Computed values

Task: estimate the HSE06 result for Sc2Te2O6ClF [Pm].
Answer: calculated band gap 4.62 eV

Q: What does mBEEF give for ordered Sc0.25In0.25Ga0.5N [I-4, no. 82]?
A: The calculated band gap is 2.32 eV.